Simulation summary

According to optB88-vdW, the point defect Fe$_\text{Co}$ (next to 2 Ag, 8 Co and 2 Cu) in Co$_{6}$AgCu (space group C2/m) (1 out of 24) (remark: doubtful: it includes the strain energy of another functional's geometry) has a substitution energy of -0.14 eV.